DD-RSH-CAM run on MgS₂O₇ (magnesium pyrosulfate) [P2₁] finished: theoretical excess of the least direct gap over the band gap by DD-RSH-CAM = 0.00 eV
r2SCAN run on RhBa₃I₃ [I4₁32] finished: formation energy = -1.42 eV/atom
r²SCAN+rVV10 run on Hf5Sn2Sb2 [Cmcm] finished: formation energy = -0.53 eV/atom
rev-vdW-DF2 run on orthorhombic sodium hydroxide finished: exfoliation energy = 14.2 meV/Å²
r²SCAN+rVV10 run on M'-type lutetium tantalate finished: density = 9.91 g/cm³, cohesive energy = 7.64 eV/atom; vs observed: LuTaO4 (phase not stated): density = 9.75 g/cm³
r²SCAN+U run on K2CrO3 [Cmcm] finished: volume = 17.9 Å³/atom
PBE run on Sn₂Y₂Li [P4/mbm] finished: density = 5.35 g/cm³, energy above competing phases = 81 meV/atom, cohesive energy = 3.90 eV/atom, states at Fermi level = 0.65 per eV per atom
HSE06 run on rock-salt magnesium oxide finished: net magnetic moment = 0.00 μB/atom